Calculated properties

| crystal | space group | functional | density of states N(E) averaged over approximately E_F ± 0.4 eV [states/eV per atom] |
|---|---|---|---|
| LaOs2B2 | Fddd | r2SCAN+D3(BJ)+SOC | 0.435 |